Calculated properties

r²SCAN ΔSCF on r²SCAN+rVV10 geometries gives a C atom (bonded to 3 H and C; C-C 1.52 Å) of intact adsorbed GaEt3 on hydroxylated monoclinic ZrO₂(1̄11) surface (4.5 bridging OH/nm²) (surface concentration Γ = 0.75 nm⁻²) (remark: not checked against measurements; a bond of the surface opens) a C 1s core-level shift with respect to C bound to 3 H and one C in gas-phase triethylgallium of -0.94 eV, an initial-state part of the C 1s shift (relative to C bonded to 3 H and C in gaseous GaEt3) of 0.23 eV and a final-state (screening) part of the C 1s shift relative to C bonded to 3 H and C in gaseous GaEt3 of -1.17 eV.
DFT (r2SCAN) gives an O atom (bonded to 1 Ga and 2 Zn; to 1 Ga and 3 Zn without the defect; 2.81 Å from the defect) at an O vacancy holding one H (charge -1; as H on metal; the missing O was bonded to 1 Ga and 3 Zn; nearest metals Zn at 1.7 Å, Ga at 1.8 Å, Zn at 2.1 Å, Zn at 2.1 Å and Ga at 3.4 Å) in amorphous In-Ga-Zn oxide (In:Ga:Zn = 1:3:6) (remark: such values missed their lab check; a learned potential made the glass; it may ionize in a larger cell; metals trap two of the electrons, and in HSE06 such forms are almost never as stable as charge +1) a ¹⁷O quadrupolar coupling constant C_Q of 4.21 MHz and a quadrupolar asymmetry of 0.32.
RPBE//rev-vdW-DF2 predicts that an adlayer of MoCp on Si-terminated Mo5Si3(110) (slab area 1.68 × 10⁻¹⁴ cm² per cell) (remark: not checked against measurements) has a mean formation energy per adsorbate at 0.6 per nm², against Mo(s), CH₄(g) and H₂(g) of 5.39 eV, a mean formation energy per adsorbate at 1.2 per nm², against Mo(s), CH₄(g) and H₂(g) of 5.41 eV, a mean formation energy per adsorbate at 1.8 per nm², against Mo(s), CH₄(g) and H₂(g) of 5.53 eV, a mean formation energy per adsorbate at 2.4 per nm², against Mo(s), CH₄(g) and H₂(g) of 5.64 eV, a mean formation energy per adsorbate at 3.0 per nm², against Mo(s), CH₄(g) and H₂(g) of 5.93 eV and a mean formation energy per adsorbate at 3.6 per nm², against Mo(s), CH₄(g) and H₂(g) of 6.38 eV.
transition-state theory on RPBE//r²SCAN+rVV10 predicts that the reaction NMe2* + H* → HNMe2 (ligand's removal by adsorbed hydrogen; following HNMe2 → NMe2* + H*) on bare Ta(110) (1.23 nm² cell) (remark: not checked against measurements) has a log10(k/s⁻¹) at 100 °C of -6.3, a log10(k/s⁻¹) at 200 °C of -2.0, a log10(k/s⁻¹) at 300 °C of 0.8 and a log10(k/s⁻¹) at 400 °C of 2.8.
rev-vdW-DF2//r²SCAN+rVV10 gives the reaction WCl5 → WCl4* + Cl* (dissociative adsorption) on unpassivated monoclinic HfO₂(1̄11) surface (slab model with a 1.31 nm² lateral cell) (remark: r2SCAN+rVV10 missed its lab check on barriers) an E_a from the adsorbed state of 0.42 eV, an E_TS relative to separated reactants of -2.74 eV and an activation energy for the back reaction of 0.53 eV.
r²SCAN on r²SCAN+rVV10 geometries predicts that the reaction Hf-O + CH3OH → Hf-OCH3 + H-O of one molecule with one Hf-O bond in HfSiO₄ (amorphous) (attack at the Hf of one HfO7 unit, on a typical 2.19 Å bond whose leaving O is linked to 1 Si and 2 Hf at 87° and 136° to it) (remark: barely checked against measurements; a learned potential made the glass; other bonds change too; probably about 0.2 eV too low, to judge by coupled cluster on molecules; the search is unsure in glasses with a metal; the attacked bond doesn't fully break) has a saddle-point energy (isolated molecule + pristine glass taken as zero) of 2.33 eV.
r²SCAN+rVV10 gives an MFM capacitor at 0 V (ferroelectric: tetragonal P4mm PbTiO₃ (001), both electrodes: Rh (001)) (16 cation planes thick, ending in TiO2 below and PbO above, fcc Rh strained to fit the film, abrupt single-domain model, at the bottom electrode) (remark: this method missed its lab check; carriers spilled into the film in r2SCAN+rVV10, so barriers and fields reflect a pinned band edge, not the interface; includes any change in the interface's bonding) a Φ_n(P away from electrode) − Φ_n(P toward electrode) of 1.31 eV and a λ_eff of 0.075 Å.
G0W0@ωB97X-D3(BJ)//ωB97X-D3(BJ) gives gaseous SiH2FI (name: fluoroiodosilane) (remark: not checked against measurements) a negative of the energy of occupied level 8 relative to vacuum, counted from the highest, degenerate levels grouped of 21.8 eV and a negative of the energy of occupied level 9 relative to vacuum, counted from the highest, degenerate levels grouped of 37.6 eV.
hybrid DFT (HSE06) gives the point defect Ca_Ti in rhombohedral ordered PbZr₀.₅Ti₀.₅O₃ [R3m] (remark: this charge state isn't settled) a closest calcium–oxygen distance, charge state +2 of 2.17 Å, a displacement of Ca from the lattice site in charge state +2 of 0.09 Å, a closest calcium–oxygen distance, charge state -2 of 2.18 Å and a displacement of Ca from the lattice site in charge state -2 of 0.02 Å.
PBEsol on r²SCAN geometries predicts that an extra Co atom in densified amorphous SiO₂ (most stable site in each amorphous cell, cell-averaged) (remark: not checked against measurements; the glass is a bond-switching model; charge or spin leaves the guest in some cells; inside a band) has a (3+/2+) CTL above the VBM of -0.94 eV.
DFT (r2SCAN) gives the point defect Oᵢ in hexagonal La₂O₃ [P3̄m1] (net magnetization 1 μB (q = +1), 0 μB (q = 0)) (remark: one charge is never the lowest (negative U); one charge would lose its carrier to a band) a mass-weighted displacement ΔQ between charge states +1 and 0 of 2.83 amu^½ Å and a maximum ionic displacement between the +1 and 0 charge states of 0.16 Å.
r²SCAN+rVV10 predicts that a surface O atom (bonded to Si, and to P of the adsorbate; 0.6 Å below the adsorbate-free surface's top heavy atom; one of 2 alike) beside the adsorbed product of the step O-H* + O-POCl2* → (O)2POCl* + HCl (earlier: POCl3 binds at O-H and loses Cl as HCl) on amorphous SiO2 with 4.1 OH per nm² (coverage 0.69 per nm²) (remark: one small patch, and a learned potential made the glass; the surface is metastable, as it has a lower form; the product may have lower forms) has a length of the O–Si bond of 1.65 Å and an O(surface)-P(adsorbate) bond distance of 1.56 Å.
hybrid DFT (HSE06) predicts that Te on Se's site in free-standing monolayer WSSe (Janus 2H) has an equilibrium charge state at midgap of 0.00 e and a q of the only stable charge state of 0.00 e.
r²SCAN+rVV10 predicts that a lone Ge adatom on an octahedrally coordinated (1T) SnS₂ monolayer (remark: may depend on the cell and k-mesh) has a d_TS(ad–S), shortest, lowest-barrier hop of 2.37 Å, a vertical distance above the clean surface's outermost atom at the saddle of the minimum-barrier hop of 1.50 Å, a q_Bader(TS), lowest-barrier hop of 0.80 e and an abs(m_s) of the adatom from Hirshfeld partitioning, saddle point of the lowest-barrier hop of 0.26 μB.
LC-ωPBE + transition-state theory with a kT/h prefactor gives a Si dangling bond back-bonded to three O atoms near the interface of SiO₂ on Si₀.₅Ge₀.₅(001) strained to Si (3.6 Å into the amorphous SiO2 from interface 2, total charge 0, reaction: Si• + NH3 → Si-NH2 + H) (remark: one path at one site in one model; the bonds that change differ from those named; an end point may not be fully relaxed; more than one step, with one saddle converged; the products have a lower arrangement; not checked against measurements) a log10 of the ZPE-corrected reverse rate constant in s⁻¹ at 125 °C of 7.6 and a log10 of the ZPE-corrected reverse rate constant in s⁻¹ at 400 °C of 10.0.
DD-PBE0 on HSE06 geometries gives the point defect Ta_Ga in wurtzite GaN (charge +1, spin 1/2, about Cs symmetry, nucleus: Ga with 4 N at 1.93 to 1.97 Å, 3.28 Å from the atom with the most spin, mean of 2 alike) (remark: the isotropic part lacks core polarization) an A_iso(⁶⁹Ga) of 47.3 MHz and a ⁶⁹Ga anisotropic hyperfine parameter b (A∥ = a + 2b) of 2.18 MHz.
PBEsol on HSE06 geometries predicts that the (N_O–Hᵢ) defect complex in θ-Al₂O₃ [C2/m] (charge -1, spin 1/2, on the O site with 3 Al at a mean 1.83 Å, about Cs symmetry, nucleus: Al with 4 O at 1.78 to 1.84 Å, 2.18 Å from the atom with the most spin, mean of 2 alike) (remark: this charge is never the stable one; the isotropic part lacks core polarization) has an isotropic ²⁷Al HFCC of 226 MHz and an axial part b of the aluminum-27 hyperfine interaction (A∥ = A_iso + 2b) of 14.3 MHz.
binary-encounter-Bethe (BEB) theory on G0W0 levels//ωB97X-D3(BJ) predicts that gaseous TiF4(py) (name: tetrafluoro(pyridine)titanium) (remark: not checked against measurements) has a Maxwellian electron-impact ionization rate coefficient at T_e = 2 eV of 2e-16 m³/s, a Maxwellian electron-impact ionization rate coefficient at T_e = 3 eV of 2.1e-15 m³/s, a Maxwellian electron-impact ionization rate coefficient at T_e = 5 eV of 1.7e-14 m³/s and a Maxwellian electron-impact ionization rate coefficient at T_e = 10 eV of 1.1e-13 m³/s.
TASK predicts that an O dangling bond (backed by one Si) with added F near the interface of SiO2 on Si(001) (model 2) (3.8 Å into the amorphous SiO2 from interface 2) (remark: one site in one model; shallow levels aren't counted; a lower structure may be missing; the passivant doesn't stay bonded at the defect; the defect moves or rebonds away from this site; its depth differs with its charge) has a single stable charge state over the full range of E_F in the Si gap of -1 e.
DFT (r2SCAN) gives an O atom (neighbours Zn at 1.90 Å (which has 4 O), Zn at 2.06 Å (4 O), In at 2.15 Å (3 O), In at 2.42 Å (6 O); 2.44 Å from the defect) at an O vacancy with one H 3.5 Å away (charge -1; as H on metal; the missing O was bonded to 1 In and 3 Zn; the metals nearest to the vacant site are In at 1.6 Å, Zn at 1.9 Å, Zn at 2.6 Å, Zn at 2.6 Å and Zn at 3.0 Å) in In-Zn-O in the amorphous phase (In:Zn at. ratio 1:5) (remark: not checked against measurements; a learned potential made the glass; metals trap two of the electrons, and in HSE06 such forms are almost never as stable as charge +1; includes a lasting rearrangement of the glass; without the cell's charged background, about 0.2 eV higher per unit of positive charge; with the core hole its sign may differ) an O 1s XPS binding energy shift (initial-state approximation) referenced to the mean of all O sites in the defect-free film of -0.50 eV and an initial-state O 1s core-level shift (CLS) from the same atom's binding energy in the pristine structure of -1.25 eV.
r²SCAN ΔSCF on r²SCAN+rVV10 geometries predicts that an F atom (bonded to 2 In of the surface; F-surface In 2.21 to 2.30 Å) of reacted NF3 (split into NO (with O from the slab, on O) and 3 × F (on In)) on pristine bixbyite-type In₂O₃(111) (surface concentration Γ = 0.56 nm⁻²) (remark: its lab check passed, but had no case like this; other products may be lower) has a F 1s binding energy (referenced to the vacuum level of the adsorbate-free surface, calibrated to one measured line) of 689.66 eV.
optB88-vdW//rev-vdW-DF2 gives the reaction Co(CH3C(CH2)CH3)(tmeda)Cl* → Co(tmeda)Cl* + CH3C(CH2)CH3* on Al/Co-terminated CoAl(110) (tmeda: tetramethylethylenediamine) (remark: the same calculation in rev-vdW-DF2 missed its lab check; a bond is so stretched that an adsorbate may be little more than its pieces) an E_TS − E_IS, with the adsorbed reactant as initial state of 0.64 eV.
harmonic transition-state theory on rev-vdW-DF2 predicts that the reaction AlCpCl* → AlCl* + (Cp)* on Al/Cu-terminated θ-CuAl2(101) (remark: this method missed its lab check on barriers) has a log10 of the forward rate coefficient in s⁻¹ at 200 °C of 8.8, a log10 of the forward rate coefficient in s⁻¹ at 300 °C of 9.4, a log10 of the forward rate coefficient in s⁻¹ at 400 °C of 9.9 and a log10 of the reverse rate constant in s⁻¹ at 300 °C, per site at unit coverages of 10.2.
rev-vdW-DF2//r²SCAN+rVV10 gives diamond(111), with one H on each top C atom, after replacing 4.6 H per nm² by Cl (periodic surface cell, 0.88 nm² in area) (remark: r2SCAN+rVV10 missed its lab check on level shifts) a vacuum potential energy step change from the unmodified surface, relative to the deep-slab potential of 1.41 eV.
rev-vdW-DF2 gives Al(CH₃)₂F* → Al(CH₃)F* + CH₃* on Al-terminated Ni₂Al₃(101̄1) (remark: this method puts whole depositions too far uphill) a ΔE_r (each adsorbed species calculated separately) of -0.22 eV.
r²SCAN ΔSCF on HSE06 geometries predicts that a Ge atom (bonded to 1 N at 1.92 Å and 3 Ge at 2.49 to 2.57 Å; bonded to the added N; 1.8 Å into the Ge from the interface) at a Ge dangling bond (backed by three Ge) with N in place of the Ge (charge -2; 1.2 Å into the Ge from the interface) in a stack of Al2O3 on Ge(001) (remark: atoms' shifts narrowly missed their lab check; one small model of the interface) has a ΔE_B(Ge 2p) relative to the same atom in the defect-free system of -0.35 eV.
DFT (r2SCAN) predicts that an unsupported Ø 0.6 nm nanowire with [21̄1̄0] axial orientation, made of hexagonal IrAl₃ [P6₃/mmc] (Al₆Ir₂ per period, 8 atoms in total) has a proportion of bulk bonds up to 3.06 Å long missing from the unrelaxed as-cut structure of 43 % and a ratio of undercoordinated to total atoms N_uc/N_tot for the ideal bulk truncation of 100 %.
HSE06 on r²SCAN geometries gives InAlP₂ (space group P-4m2) with 12.5% of the Al atoms replaced by Zn (1.4×10²¹ cm⁻³) (non-SOC calculation, ordered alloy host at its undoped r2SCAN lattice constants, periodic neutral impurity array) (remark: not checked against measurements) a number of mobile holes per impurity atom of 1 and a calculated energy gap of the pure host crystal of 2.265 eV.
r²SCAN+rVV10 predicts that one H2O molecule in TiSi₂O₆ (amorphous) (at one cell's bottleneck, in a ring of 5 Ti, 7 Si and 12 O atoms, centred 1.82 Å from the nearest atom of the undisturbed glass, closest contact H to O 2.02 Å, at the transition state) (remark: a learned potential made the glass; one of the path's saddles is unconfirmed, so the barrier may be too low; a lower path may be missing) has a highest harmonic eigenfrequency of the guest with the glass immobilised of 3760 1/cm, a harmonic wavenumber ν̃ of the 2nd highest guest mode in a rigid glass matrix of 3660 1/cm, a 3rd highest harmonic eigenfrequency of the guest with the glass immobilised of 1570 1/cm, a 4th highest harmonic vibrational wavenumber of the guest in the rigid glass of 590 1/cm, a 5th highest harmonic vibrational wavenumber of the guest in the rigid glass of 530 1/cm and a 6th highest harmonic vibrational wavenumber of the guest in the rigid glass of 420 1/cm.
ωB97M-V//r²SCAN+rVV10 predicts that the ligand transfer F* + SOCl2 → Cl* + SOFCl, which hands Cl to a top Zr atom (originally bonded to 6 F) on β-ZrF4(-111) (1.80 nm² cell) (remark: not checked against measurements; includes a rearrangement after desorption) has a ΔE_des of the gaseous product of -0.34 eV.
DFT (r2SCAN) predicts that N on C's site next to Si on C's site in 4H-SiC [P63mc] (4H polytype, charge -1, Cs symmetry, atom: the defect's N, with 4 Si as neighbours) (remark: the structure may be metastable in r2SCAN; may depend on the cell's size and k-points) has a single-atom spring constant k_max along the stiffest direction with all other atoms clamped of 27.8 eV/Å², a self-force constant along the middle principal axis with the rest of the lattice frozen of 15.9 eV/Å² and a minimum principal value of the onsite force-constant tensor Φ_ii (all other atoms clamped) of 7.73 eV/Å².
a mean-field microkinetic model on r²SCAN+rVV10//rev-vdW-DF2 (worse than guessing on published processes) gives the Ru₃(CO)₁₂/(CH₃)₃CNH₂ thermal ALD process for Ru on Ru(0001) (doses: 10 Pa for 2 s then 100 Pa for 10 s, with 5 s purges) (remark: this model missed its lab check; the model has no sink for the precursor's carbon, so any that stays limits growth; unlimited, CVD-like growth from an endless supply of gas, with solid C favoured) a net GPC (Ru, 200 °C) of 20 atoms/nm² and a net GPC (Ru, 300 °C) of 3500 atoms/nm².